{"formula": "Bi₂SeS₂", "sg": "No. 166", "xc": "r2SCAN+rVV10", "K_0 [GPa]": 35}
{"formula": "Cu₃Mg₂SbO₆", "sg": "No. 167", "xc": "r²SCAN", "K_0 [GPa]": 131}
{"formula": "W₃Mn₃B₄", "sg": "No. 38", "xc": "r²SCAN", "K_0 [GPa]": 273}
{"formula": "Hf₂ZrIr₉", "sg": "No. 123", "xc": "r²SCAN", "K_0 [GPa]": 297}
{"formula": "Li₂AuIn", "sg": "No. 216", "xc": "r²SCAN", "K_0 [GPa]": 62}
{"formula": "Rh₂MnGa", "sg": "No. 225", "xc": "r²SCAN", "K_0 [GPa]": 199}
{"formula": "Sm₂Mn₃Sb₄S₁₂", "sg": "No. 2", "xc": "r²SCAN", "K_0 [GPa]": 44}
{"formula": "Ti₂AgZn₃", "sg": "No. 123", "xc": "r²SCAN", "K_0 [GPa]": 112}
{"formula": "Cr₃RhIr₄", "sg": "No. 139", "xc": "r²SCAN", "K_0 [GPa]": 257}
{"formula": "TiFe₆Si₆", "sg": "No. 191", "xc": "r²SCAN", "K_0 [GPa]": 170}
{"formula": "Ta₅Au", "sg": "No. 65", "xc": "r²SCAN", "K_0 [GPa]": 209}
{"formula": "KCd₄V₃O₁₂", "sg": "No. 9", "xc": "r²SCAN", "K_0 [GPa]": 93}
{"formula": "titanium tetrafluoride (TiF₄)", "sg": "No. 14", "xc": "r2SCAN+rVV10", "K_0 [GPa]": 28}
{"formula": "Cu₂UO₂(PO₄)₂", "sg": "No. 12", "xc": "r²SCAN", "K_0 [GPa]": 87}
{"formula": "CaRu₂SiP", "sg": "No. 107", "xc": "r²SCAN", "K_0 [GPa]": 128}
{"formula": "Fe3Co4", "sg": "R-3m", "xc": "r²SCAN", "K_0 [GPa]": 200}
{"formula": "HfPN₃", "sg": "No. 15", "xc": "r²SCAN", "K_0 [GPa]": 214}
{"formula": "Ti₂FePt", "sg": "No. 123", "xc": "r²SCAN", "K_0 [GPa]": 168}
{"formula": "CuC₁₀N₂H₆I₄Cl₂", "sg": "No. 2", "xc": "r2SCAN+rVV10", "K_0 [GPa]": 12}
{"formula": "Zr₆PtSb₂", "sg": "No. 189", "xc": "r²SCAN", "K_0 [GPa]": 125}
{"formula": "ScMnPt₂", "sg": "No. 123", "xc": "r²SCAN", "K_0 [GPa]": 164}
{"formula": "Y₃Ga₄Al₇", "sg": "No. 12", "xc": "r²SCAN", "K_0 [GPa]": 83}
{"formula": "NaScS₂", "sg": "No. 166", "xc": "r²SCAN", "K_0 [GPa]": 57}
{"formula": "dolomite-type SrSn(BO₃)₂", "xc": "r²SCAN", "K_0 [GPa]": 118}